First-principles data

crystal; space group; case; theory; remark; result
RuCuAl4; -; (100) film, about 12 Å thick, with In for the outermost Al; HISS; doubtful; density of states within about 0.2 eV of the Fermi level 0.344 states/eV per atom
Co4Ni5; I4/mmm; (100) surface, 14.7 Å film; GGA-PBEsol; -; "density of states within about 0.2 eV of the Fermi level 1.146 states/eV per atom; spin polarisation near the Fermi level -70.14 %; largest spin moment on one atom 1.927 μB"
CaNi2In2(010) slab; C2/m, No. 12; d_slab = 11.9 Å; HSE; -; density of states within about 0.2 eV of the Fermi level 0.497 states/eV per atom
Ta2Nb2Mn; I4/mmm, No. 139; -; GGA-PBEsol; -; "density of states within about 0.2 eV of the Fermi level 0.782 states/eV per atom; shear modulus (Hill average) 71.70 GPa; Young's modulus (Hill average) 193.3 GPa; elastic constant C11 342.3 GPa; elastic constant C12 155.5 GPa; elastic constant C13 148.0 GPa"
MgRu2Sn2; P4/mbm, No. 127; -; r²SCAN+SOC; -; density of states within about 0.2 eV of the Fermi level 0.366 states/eV per atom
CrIrAl2; Fm-3m; (110) surface, 6.4 Å film; HSE; -; "density of states within about 0.2 eV of the Fermi level 0.335 states/eV per atom; largest spin moment on one atom 3.754 μB"
NbRu6Al5(001) slab; Immm, No. 71; d_slab = 19.1 Å; HSE; -; density of states within about 0.2 eV of the Fermi level 0.448 states/eV per atom
NiCu(001) slab; C2/m, No. 12; d_slab = 11.5 Å; GGA-PBEsol; -; "density of states within about 0.2 eV of the Fermi level 1.187 states/eV per atom; spin polarisation near the Fermi level -24.71 %; largest spin moment on one atom 0.257 μB"
Hf2NiAsP; P63/mmc; (10-10) surface, 9.8 Å film; r²SCAN+rVV10; -; density of states within about 0.2 eV of the Fermi level 0.413 states/eV per atom
IrPdSi2; Pmc21, No. 26; -; OFR2; -; density of states within about 0.2 eV of the Fermi level 0.209 states/eV per atom
Nb6Cr7(10-11) slab; R-3m, No. 166; d_slab = 12.5 Å; HISS; -; density of states within about 0.2 eV of the Fermi level 0.609 states/eV per atom
TaRh(100) slab; Pmma, No. 51; d_slab = 13.6 Å; PBEsol+SOC; -; density of states within about 0.2 eV of the Fermi level 0.657 states/eV per atom
Fe4Rh5Zn(101) slab; P4/mmm, No. 123; d_slab = 11.6 Å; r²SCAN; -; "density of states within about 0.2 eV of the Fermi level 0.416 states/eV per atom; spin polarisation near the Fermi level -43.94 %; largest spin moment on one atom 3.490 μB"
Zr4FeAg(101) slab; P4/mcc, No. 124; d_slab = 8.4 Å; HSE; -; density of states within about 0.2 eV of the Fermi level 0.733 states/eV per atom
Zr3TiTe8; R-3m; sheet, 2 layers; rVV10; doubtful; density of states within about 0.2 eV of the Fermi level 0.290 states/eV per atom
Li2NiIn; F-43m; (110) surface, 10.8 Å film; r²SCAN+rVV10; -; density of states within about 0.2 eV of the Fermi level 0.453 states/eV per atom